Calculated properties

We ran HSE06@PBE on a 2D sheet of Zr$_2$As$_2$ClBr and found that its calculated E$_g$ is 1.74 eV.
When CdZnO$_2$ [Cm, No. 8] is calculated with GLLB-SC, the calculated E$_g$ is 1.30 eV.
When Ga$_4$S$_3$Te$_3$ [Cm, No. 8] (keeping the In$_4$S$_3$Te$_3$ lattice) is calculated with PBE+D3(BJ), the calculated E$_g$ is 0.00 eV.
We ran GW (G0W0 from PBE) on CsTlCl$_2$ [P-3m1, No. 164] (keeping the CsTlBr$_2$ lattice) and found that its calculated E$_g$ is 5.74 eV.